Computed values

| Crystal | Space group | System | Method | Remark | σp(T = 300 K) for direct multiphonon capture of a hole at a defect of charge -1 [cm²] |
|---|---|---|---|---|---|
| monoclinic HfO2 | P21/c | Al on Hf's site, net spin 1 μB at charge 0 and 0 μB at charge -1 | r²SCAN + one-dimensional multiphonon theory with HSE06 coupling | the same atoms are lower as another defect; the host also self-traps holes; from an extrapolated curve; near or past the s-wave limit, so it only shows fast capture; such values missed their lab check badly, and real capture can be far faster | 1.5e-14 |